Computed values

With r2SCAN+rVV10, we obtain for ZnBeS2 (space group R3m) a density ρ of 3.42 g/cm3, a decomposition energy ΔE_d (compound minus competing phases) of 49 meV atom⁻¹ and an E_coh of 3.99 eV atom⁻¹.

With r2SCAN+rVV10, we obtain for monoclinic SnGe4Te5 (space group Cm) a density ρ of 6.19 g/cm3, a decomposition energy ΔE_d (compound minus competing phases) of 29 meV atom⁻¹ and an E_coh of 3.31 eV atom⁻¹.

Calculations on tetragonal Nb2Zn5Al (space group P4/mmm) with r²SCAN yield a density ρ of 7.50 g/cm3, a decomposition energy ΔE_d (compound minus competing phases) of -5 meV atom⁻¹, an E_coh of 3.25 eV atom⁻¹ and a N(E_F) of 0.27 per eV per atom.

Calculations on orthorhombic Li2NiOsIr4 (space group Pmm2) with r²SCAN yield a density ρ of 16.26 g/cm3, a decomposition energy ΔE_d (compound minus competing phases) of 78 meV atom⁻¹, an E_coh of 5.64 eV atom⁻¹ and a N(E_F) of 0.68 per eV per atom.

With r²SCAN, we obtain for Zn2AuInTe4 (space group I-42m) a density ρ of 6.41 g/cm3, a decomposition energy ΔE_d (compound minus competing phases) of 30 meV atom⁻¹ and an E_coh of 2.65 eV atom⁻¹.

Calculations on CaZnSiH (space group P4/nmm) with r²SCAN yield a density ρ of 3.53 g/cm3, a decomposition energy ΔE_d (compound minus competing phases) of 108 meV atom⁻¹, an E_coh of 3.00 eV atom⁻¹ and a N(E_F) of 0.27 per eV per atom.

Calculations on orthorhombic TlNbO2Br2 (space group Amm2) with r2SCAN+rVV10 yield a density ρ of 5.87 g/cm3, a decomposition energy ΔE_d (compound minus competing phases) of 74 meV atom⁻¹ and an E_coh of 4.79 eV atom⁻¹.

Calculations on triclinic BaGa3AlThN6 (space group P1) with r²SCAN yield a density ρ of 6.81 g/cm3 and an E_coh of 5.05 eV atom⁻¹.

Calculations on NiCoMn2O6 (space group R3) with r2SCAN+U yield a density ρ of 5.61 g/cm3 and a decomposition energy ΔE_d (compound minus competing phases) of 1 meV atom⁻¹.

Calculations on orthorhombic Zn3Ga4N6 (space group Pnnm) with r²SCAN yield a density ρ of 5.72 g/cm3, a decomposition energy ΔE_d (compound minus competing phases) of 49 meV atom⁻¹ and an E_coh of 3.79 eV atom⁻¹.

With r²SCAN, we obtain for CdTaNbO6 (space group P3) a density ρ of 6.98 g/cm3, a decomposition energy ΔE_d (compound minus competing phases) of 39 meV atom⁻¹ and an E_coh of 6.25 eV atom⁻¹.

Calculations on chalcopyrite ZnGeAs2 (space group I-42d) with r2SCAN+rVV10 yield a density ρ of 5.37 g/cm3, a decomposition energy ΔE_d (compound minus competing phases) of -65 meV atom⁻¹ and an E_coh of 3.18 eV atom⁻¹. As measured, it has a density of 5.32 g/cm³ (chalcopyrite).